Simulation summary

[DFT-r2SCAN] zvyagintsevite (PbPd₃): net magnetic moment = 0.00 μB/atom
[DFT-r2SCAN] Ba2SiSb6 [C2/c]: net magnetic moment = 0.00 μB/atom
[DFT-r2SCAN] hexagonal MoZn₂SiN₄ [No. 194]: net magnetic moment = 0.00 μB/atom
[DFT-r2SCAN] ScTi4Co3Pd12 [P4mm] (remark: the magnetic order is undecided): net magnetic moment = 0.14 μB/atom
[DFT-HSE06] MnTi2O6 [Pbcn] (remark: the magnetic order is undecided): net magnetic moment = 0.33 μB/atom
[r2SCAN+U+rVV10] triclinic NiCo₂SnO₆ (nickel cobalt tin oxide) [No. 2] (remark: the magnetic order is undecided): net magnetic moment = 0.05 μB/atom
[r2SCAN+rVV10] monoclinic Sn₃SiO₅ [No. 13]: net magnetic moment = 0.00 μB/atom
[DFT-r2SCAN] rhombohedral Ta₃B (tantalum boride) [No. 167]: net magnetic moment = 0.00 μB/atom
[PBE0] triclinic Sr₅Ca₂Hf₇B₁₄O₄₂ [No. 2]: net magnetic moment = 0.00 μB/atom
[DFT-r2SCAN] orthorhombic Fe₅GeSi₄ [No. 19] (remark: the magnetic order is undecided): net magnetic moment = 0.00 μB/atom
[DFT-r2SCAN] tetragonal Mn-Be compound MnBe₃ [No. 139] (remark: the magnetic order is undecided): net magnetic moment = 0.06 μB/atom
[r2SCAN+rVV10] AuTaSe [P2/m]: net magnetic moment = 0.00 μB/atom